Computed values

| Crystal | Symmetry | Case | Method | net spin moment [μB per atom] |
|---|---|---|---|---|
| FeNb2 | I4/mmm | (100) face, slab thickness = 4.7 Å | r2SCAN meta-GGA | 0.64 |
| Fe3As | Pm-3m | (111) face, slab thickness = 6.2 Å | DFT-LDA | 1.45 |
| PdCrAs | Pnma | (001) face, slab thickness = 11.3 Å | HSE06 hybrid DFT | 1.12 |
| MoO2 | Fm-3m | - | r2SCAN+D3(BJ)-ATM | 0.67 |